## ordered In0.125Ga0.875Sb (space group R3m)
PET-OMat-S+D3(BJ) (machine-learned potential) results
remark: without LO-TO splitting
maximum zone-center phonon frequency (no LO-TO splitting): 223 cm-1

## Na6S2Se (space group I4/mmm)
GGA-PBEsol results
computed bandgap: 2.22 eV